P4Sn3 [No. 215] was studied in DFT (LDA), where its second-order elastic constant C44 equals 43.52 GPa, its ν_VRH equals 0.220, its longitudinal wave speed c_L in a polycrystal equals 4.411 km/s, its polycrystalline transverse sound velocity equals 2.643 km/s and its Debye temperature Θ_D from the average sound velocity equals 304.2 K.
Within rMS-RPBEl, Heusler Fe2GaMn (remark: not the ground state) is found to have a net spin moment of 1.4 μB/atom.
Within r²SCAN+rVV10, IrTi [No. 63] is found to have a density of states within about 0.2 eV of the Fermi energy of 0.768 states/eV per atom and a relative energy E_rel (reference: Cmmm structure) of 7.22 meV/atom.
Within B1WC, MoN2 [No. 187] is found to have a computed energy band gap of 1.7 eV.
CuPt-ordered AlAs2Ga [No. 160] (at a pressure of 0.5 GPa) was studied in hybrid DFT (HSE06), where its computed energy band gap equals 1.8 eV.
Within HSE06+D3(BJ), HfZrSe2Te2 [P2/m] (remark: without LO-TO splitting) is found to have a highest-frequency Γ mode without LO–TO splitting of 237 cm^-1.
Within DFT (r2SCAN), SnGe [C2/m] (remark: doubtful: it relaxed to a cell whose proportions differ from the given one's by over 8%) is found to have a density of states within about 0.2 eV of the Fermi energy of 0.361 states/eV per atom, a ⟨v_F⟩ of 10.09 10⁵ m/s, a free-carrier plasma energy averaged over all directions of 7.384 eV and a ρ_0λ averaged over transport directions of 11.21 10⁻¹⁶ Ω m².
CdF2I2Rb2 [No. 139] ((001)-plane biaxial strain: -1.5%, cell clamped out of plane) was studied in HSE06+BSE, where its refractive index at 589 nm including excitonic effects equals 1.996.
MgTa3 [No. 123] was studied in hybrid DFT (HSE06), where its second-order elastic constant C13 equals 80.36 GPa, its second-order elastic constant C33 equals 130.4 GPa, its second-order elastic constant C44 equals 75.94 GPa, its ν_VRH equals 0.259, its longitudinal wave speed c_L in a polycrystal equals 3.985 km/s and its polycrystalline transverse sound velocity equals 2.272 km/s.
Within hybrid DFT (HSE06), MgCrF6 [R-3] (remark: without LO-TO splitting) is found to have a highest-frequency Γ mode without LO–TO splitting of 678 cm^-1.
FrGaS2 [C2/c] was studied in DD-PBE0, where its computed smallest direct gap equals 4.969 eV.
Within DFT (r2SCAN), Al3Ga2N5 [No. 160] (at a pressure of 6 GPa) is found to have an a of 3.099 angstrom, a unit-cell parameter c of 37.96 angstrom, a mass density of 4.583 g/cc, an average distance from each atom to its closest neighbor of 1.881 angstrom, a shortest bond length from Al to its first coordination sphere of 1.864 angstrom and a distance from Al to its farthest first-shell neighbor of 1.889 angstrom.
Within hybrid DFT (HSE06), CuGeHf2 [No. 123] is found to have a computed energy band gap of 0.0 eV.
Within DFT (r2SCAN), Hg4MgS4Te [No. 44] is found to have a formation energy per atom of -0.5 eV atom⁻¹.
NbPt3 [Pm-3m] was studied in RPA@PBEsol (remark: doubtful: it includes the strain energy of another functional's geometry), where its formation energy per atom equals -0.6 eV atom⁻¹.
Within DFT (PBEsol), Mg2Sn2Sr [No. 139] (uniaxial [110] strain of +2.4%) is found to have a lowest q = 0 optical phonon frequency ν_opt (minus sign if imaginary) of 34.90 cm^-1.
Within r²SCAN+D3(BJ)-ATM, SrCaO2 [I41/amd] (+1.5% uniaxial strain along [110]) is found to have a lowest q = 0 optical phonon frequency ν_opt (minus sign if imaginary) of 139.3 cm^-1, an average ε_∞ of 3.527 and a long-wavelength refractive index n_∞ averaged over polarisation directions of 1.878.
Within hybrid DFT (HSE06), In4NP2Sb [No. 156] is found to have a formation energy per atom of 0.0 eV atom⁻¹.
Within hybrid DFT (HSE06), InTiZnZr [No. 99] is found to have a lowest q = 0 optical phonon frequency ν_opt (minus sign if imaginary) of 108.0 cm^-1.
Within DFT (r2SCAN), Hg2Mg2SSe3 [No. 6] (remark: doubtful) is found to have a directional harmonic mean hole mass ⟨1/m_h*⟩⁻¹ of 0.615 m_0.
Within DFT (PBEsol), SnTa [No. 198] is found to have a volume per atom of 20 Å³/atom.
F2Fe2OPb2S2 [No. 139] (in the Ba2Fe2OS2F2 lattice) was studied in optB88-vdW, where its density of states within about 0.2 eV of the Fermi energy equals 0.351 states/eV per atom, its spin polarisation of the electronic states near the Fermi level equals -82.53 % and its maximum spin magnetic moment on a single atom equals 3.449 Bohr magnetons.
Within DFT (r2SCAN), Li5AgSb2O8 [P-4] is found to have a conduction-band effective mass of 0.45 m_0.
Within vdW-DF-cx, As3BGa4Sb2 [No. 8] is found to have a computed energy band gap of 0.3 eV.